{"formula": "AlCu2Pt3", "sg": "#65", "xc": "SevenNet-0 (machine-learned potential)", "Hill-averaged shear modulus GH [GPa]": 44.53, "Hill-averaged Young's modulus [GPa]": 123.8, "ν_VRH": 0.390, "longitudinal sound velocity vl (polycrystalline) [km s⁻¹]": 4.113, "polycrystalline transverse sound velocity [km s⁻¹]": 1.750, "ΘD (elastic) [K]": 243.9}